DFT results

r2SCAN gives Na$_{2}$MnSnS$_{4}$ [I$\bar{4}$] (with the lattice vectors of Na$_{2}$MnSnSe$_{4}$) a maximum zone-centre phonon frequency ω$_{max}$ of the modelled cell of 335.5 cm^-1 and a maximum atom-resolved spin moment of 4.429 μB. HSE06 predicts that Mg$_{5}$CdO$_{6}$ [P4/mmm] (with the lattice vectors of Mg$_{5}$ZnO$_{6}$) has a theoretical minimum direct band gap of 5.268 eV.